Simulation summary

The Ge_In–Si_In center in bixbyite In2O3 in No. 206 (charge +2, on the In site with 6 O at 2.13 to 2.23 Å, atom: Ge with 5 O at 1.82 to 2.10 Å, part of the defect) was studied in PBEsol ΔSCF on r²SCAN geometries (remark: such values missed their lab check), where its Ge 2p core-level shift with respect to Ge_In in the +1 charge state equals 0.30 eV.
Within rev-vdW-DF2, iodine transfer from adsorbed Ta(NH)I to the N-terminated ε-TaN(10-11) surface to form adsorbed Ta(NH) (remark: this method missed its lab check) is found to have an activation energy from the adsorbed reactant of 0.24 eV.
interstitial oxygen in amorphous indium gallium zinc oxide (In:Ga:Zn = 1:3:6) (charge -1, with O bonded to Ga at 1.85 Å, Ga at 1.93 Å) was studied in DFT (r2SCAN) (remark: a learned potential made the glass; a lower form of another sort isn't counted), where its AIM charge q(O) of that atom equals -0.95 e.
Within scalar-relativistic r²SCAN, an isolated pair of neutral Ge and Br atoms (lowest electronic state found) is found to have an ε_HOMO(R = 0.25 Å) of -2.89 eV, an ε_HOMO(R = 0.3 Å) of -2.21 eV, an ε_HOMO(R = 0.35 Å) of -3.07 eV, an ε_HOMO(R = 0.4 Å) of -5.55 eV, an ε_HOMO(R = 0.45 Å) of -3.79 eV and an ε_HOMO(R = 0.5 Å) of -2.73 eV.
The reaction Si-O + HCl → Si-Cl + H-O of one molecule with one Si-O bond in amorphous Si2N2O network (for one representative 1.6 Å Si–O bond, attacked Si coordinated by 3 O and 1 N, leaving O by 2 Si, Si–O–Si angle 145°) was studied in r²SCAN+rVV10 (remark: barely checked against measurements; a learned potential made the glass; other bonds change too; probably about 0.2 eV too low, to judge by coupled cluster on molecules; the attacked bond doesn't fully break), where its energy of the activated complex relative to the free gas and the bare glass equals 3.22 eV and its activation energy relative to the molecule's lowest-energy state next to the bond equals 1.23 eV.
The reaction O-H* + HfCp(OMe)3 → O-Hf(OMe)3* + CpH (HfCp(OMe)3 = (cyclopentadienyl)trimethoxohafnium) on methylated amorphous SiO2 (a model of SiOCH), with 2.8 Si-CH3 and 1.4 OH per nm² (1.45 nm² cell) was studied in ωB97M-V//r²SCAN+rVV10 (remark: r2SCAN+rVV10 missed its lab check on barriers; one patch of a glass that a learned potential made; the slab may have a lower form), where its surface reaction barrier starting from the adsorbed state equals 1.24 eV and its apparent activation energy relative to the separated reactants equals 0.00 eV.
Within HSE06 (partly with r²SCAN force constants) + T-matrix and Boltzmann transport, Nb_In in zinc indium gallium oxide (ZnInGaO4) in No. 160 (ordered approximant, 1e20 defects/cc, each with charge +2, excl. free-carrier scattering, directional avg.) (remark: the same calculation in r2SCAN missed its lab check on dopants that give free carriers; the change in the bonds probably reaches beyond the atoms calculated; the real, disordered material conducts heat much less well) is found to have a phonon thermal conductivity at 300 K with the defect's mass mismatch but unchanged force constants of 25.2 W/(m·K).
Within ωB97M-V//ωB97X-D3(BJ), the gas-phase dissociation AlH3(PMe3)⁺ (in loosely held pieces) → AlH2(PMe3) + H⁺ (remark: not checked against measurements) is found to have a ΔE of dissociation at 0 K of 9.28 eV.
the MgBr + Br channel of gas-phase MgBr2 dissociation was studied in B2GP-PLYP-D3(BJ)//ωB97X-D3(BJ) (remark: not checked against measurements), where its bond dissociation energy at 0 K equals 4.03 eV.
Within r²SCAN + spin-orbit coupling, barium magnesium iridium germanide (Ba2MgIr4Ge4) in No. 63 (r²SCAN geometry, b < a < c setting) is found to have a mean Fermi velocity v_F of 2.45 ×10⁵ m/s.
breakdown of CCHCO already adsorbed on rhodium (111) into CHC* and CO* was studied in rev-vdW-DF2 (remark: not checked against measurements), where its ΔE_rxn (species adsorbed separately) equals -0.61 eV.
Within ωB97M-V/SMD//B3LYP-D4, the aqueous-phase oxidation of InCl2(H2O)-SbH2 (a model cluster for InSb) with H2O2 at the In-Sb bond (3 additional explicit water molecules, 1 M etchant, stepwise oxidation) (remark: this method missed its lab check; probably too high, as this functional overestimates saddles with a long O-O bond; includes the metal's uptake of water; the metal may hold too few waters) is found to have an electronic energy of the first transition state relative to the separated reactants (Sb-O forms, O-O breaks and 3 H transfers) of 70.1 kJ/mol.
Within DFT (r2SCAN), the Σ9 (221)[1-10] symmetric tilt grain boundary in rock-salt MgO (remark: not checked against measurements) is found to have an interfacial energy of the grain boundary of 2.302 J m⁻² and a volume expansion per unit grain boundary area of 0.59 Å.
Within HSE06-D3(BJ)//r²SCAN+rVV10, the reaction Ti* + 4 CH3OH(g) → Ti vacancy holding 4 H + Ti(OCH3)4(g) at a top Ti atom (originally bonded to 5 O) on bare anatase TiO2(101) (1.55 nm² cell) (remark: r2SCAN+rVV10 missed its lab check on which materials etch) is found to have a total reaction energy per atom removed of -0.25 eV.
Within DFT (LDA), La–Ge co-doped polar o-phase Hf0.5Zr0.5O2 (Pca2_1) with La on 6.25% and Ge on 3.12% of cation sites, compensated by vacancies on 1.56% of O sites (mechanically free, single Zr15Hf14La2GeO63 SQS, monodomain, long axis as 1, polarization as 3, sign of P taken from the fluorite reference) (remark: not checked against measurements) is found to have a piezoelectric charge coefficient (d33) of -3.0 pm/V, a piezoelectric charge coefficient (d31) of 0.4 pm/V, a piezoelectric charge coefficient (d32) of -2.2 pm/V, a piezoelectric charge coefficient (d15) of 0.4 pm/V, a piezoelectric charge coefficient (d24) of 11.4 pm/V and a substrate-clamped piezoelectric response d33,f along c of -3.65 pm/V.
Within r²SCAN + spin-orbit coupling + Boltzmann transport with a constant mean free path, tin arsenide (Sn4As3) in No. 166 (geometry optimized at the r²SCAN level) (remark: not checked against measurements; without dispersion, so weakly bound layers or chains may lie too far apart) is found to have a transverse orbital magnetoresistance ratio averaged over three axes for field times mean free path of 100 T nm of 4.7 %, a transverse orbital magnetoresistance ratio averaged over three axes for field times mean free path of 1000 T nm of 96 %, a relative resistivity change from orbital motion in a longitudinal magnetic field, averaged over three axes at Bℓ = 100 T nm of 2.5 % and a relative resistivity change from orbital motion in a longitudinal magnetic field, averaged over three axes at Bℓ = 1000 T nm of 48 %.
Within ωB97X-D3(BJ), the transition state of the gas-phase ligand exchange NbCl5 + SiH(CH3)3 → NbHCl4 + SiCl(CH3)3 (singlet path) is found to have a bond-forming Si···Cl distance of 2.40 Å and a Mayer's bond order for the nascent silicon-chlorine bond of 0.55.
Within scalar-relativistic r²SCAN, the Ge–Zr pair (neutral atoms, isolated) (lowest-energy electronic solution found) is found to have an ε_HOMO(R = 1.3 Å) of -3.76 eV, an ε_HOMO(R = 1.4 Å) of -3.76 eV, an ε_HOMO(R = 1.5 Å) of -3.62 eV, an ε_HOMO(R = 1.6 Å) of -3.35 eV, an ε_HOMO(R = 1.8 Å) of -4.15 eV and an ε_HOMO(R = 2 Å) of -4.23 eV.
Within a collision-limit estimate on ωB97M(2)//PBE0-D3(BJ), the gas-phase reaction Sr(C5Me5)2 → Sr(C5Me5) + C5Me5 (remark: not checked against measurements) is found to have a common logarithm of an upper bound on the high-pressure-limit rate constant in s⁻¹ at 200 °C of -15.8, a common logarithm of an upper bound on the high-pressure-limit rate constant in s⁻¹ at 300 °C of -9.5 and a common logarithm of an upper bound on the high-pressure-limit rate constant in s⁻¹ at 400 °C of -5.1.
the aqueous cleavage of the Si-Si bond of SiH2(OH)-Si(SiH3)3 (a cluster model of silicon) by OH⁻ (3 further explicit waters, etchant at 1 mol/L, associative path) was studied in ωB97M-V/SMD//B3LYP-D4 (remark: this method missed its lab check), where its Gibbs free energy barrier at 25 °C (largest rise from the reactants or any preceding minimum) equals 59.2 kJ/mol, its base-10 logarithm of the per-bond Eyring rate in s⁻¹ at 25 °C and an etchant concentration of 1 mol L⁻¹ equals 2.4 and its Eyring log(k_2/M⁻¹ s⁻¹) per bond at 25 °C and infinite dilution equals 5.7.
Within transition-state theory with Eckart tunneling on PW6B95-D3(BJ)//ωB97X-D3(BJ) (ωB97X-V for some structures), the reaction WOCl4(g) + SiH2Cl2(g) → WO(SiHCl2)Cl3(g) + HCl(g) (remark: not checked against measurements) is found to have a log₁₀[k_∞(100 °C)/(cm³ molec⁻¹ s⁻¹)] of -33.3, a log₁₀[k_∞(200 °C)/(cm³ molec⁻¹ s⁻¹)] of -29.4, a log₁₀[k_∞(300 °C)/(cm³ molec⁻¹ s⁻¹)] of -26.7 and a log₁₀[k_∞(400 °C)/(cm³ molec⁻¹ s⁻¹)] of -24.8.
yttrium ruthenium silicide (YRuSi) in No. 62 (r²SCAN geometry, b < a < c setting) was studied in DFT (r2SCAN), where its ballistic conductance per unit area across the (001) plane equals 0.439 ×10¹⁵ S/m², its ballistic conductance per unit area across the (100) plane equals 0.309 ×10¹⁵ S/m², its ballistic conductance per unit area across the (010) plane equals 0.562 ×10¹⁵ S/m², its ballistic conductance per unit area across the (110) plane equals 0.504 ×10¹⁵ S/m², its ballistic conductance per unit area across the (101) plane equals 0.379 ×10¹⁵ S/m² and its ballistic conductance per unit area across the (011) plane equals 0.537 ×10¹⁵ S/m².
Within DFT (r2SCAN), the Zr adatom on Al-terminated D023 Al3Zr(110) (ideal cut, lowest-energy termination) (remark: not checked against measurements; its lowest form is Zr on Al's site plus Al adatom; uses lower magnetic states in which it wasn't relaxed) is found to have an effective energy of formation at 300 °C with respect to the bulk stoichiometric crystal of 1.52 eV.
Within HSE06-D3//r²SCAN+rVV10, Hf(NMe2)4 adsorbed on bare hexagonal La2O3(0001) (molecular adsorption, coverage 0.83 nm⁻²) (remark: not checked against measurements) is found to have an energy of adsorption, negative when adsorption is favorable of -3.09 eV.